Crystal; Case; Theory; Remark; Result
reaction Mo((CH3)3CN)2(C2H5)Cl* → Mo((CH3)3CN)2(C2H4)Cl* + H* on Mo(110); -; r²SCAN+rVV10//rev-vdW-DF2; "this method puts whole depositions too far uphill; a bond is so stretched that an adsorbate may be little more than its pieces"; ΔrE for separately adsorbed species -0.85 eV
aqueous [Sn(H3SiO4)(OH)5]²⁻; "octahedral, singlet, ligand bound by 1 O, protonated at O ×3; ligand, in any protonation state: silicate"; B3LYP-D4/C-PCM with no outer waters; -; "O–H distance for the bond involving the most positive hydrogen atom 0.968 Å; ZPE 294.3 kJ/mol; coordination number of the Sn center 6"
Cu adsorbed on free-standing monolayer 1T-PtSe2; -; rev-vdW-DF2; such values missed their lab check; "E(+/0) - E_VBM 0.64 eV; E_CBM - E(+/0) 0.66 eV; absolute (+1/0) transition level (vacuum level = 0) -5.22 eV; E(0/-) - E_VBM 1.15 eV; E_CBM - E(0/-) 0.15 eV; absolute (0/-1) transition level (vacuum level = 0) -4.71 eV"
gas-phase reaction B(OH) → B + OH; -; PBE0-D3(BJ); not checked against measurements; "reaction enthalpy for bond cleavage at 298 K 649.1 kJ/mol; ΔS(298 K, 1 bar) for the reaction 118 J/(mol K)"